DFT results

| compound | space group | case | method | result |
|---|---|---|---|---|
| CsB3S5 | P1 | uniaxial strain ∥ [100]: -1.5% | HSE06 | calculated direct gap E_g,dir 3.534 eV; energy difference ΔE with respect to the unstrained lattice 1.092 meV per atom; uniaxial stress (tension positive) -0.829 GPa |
| FeCo3Zn4 | P4/mmm | - | SevenNet-l3i5 (machine-learned potential) | volume 12.4 Å^3/atom |
| Rh-Zn-Sn compound Rh4Zn3Sn | I4/mmm | - | r2SCAN | unit cell dimension a 4.312 Å; lattice parameter c 12.12 Å; D_calc 10.71 g/cm^3; mean nearest-neighbor separation 2.604 Å |
| Ba3Fe2CuO8 | Pmmm | - | PBEsol | net magnetic moment μ 0.53 μB/atom |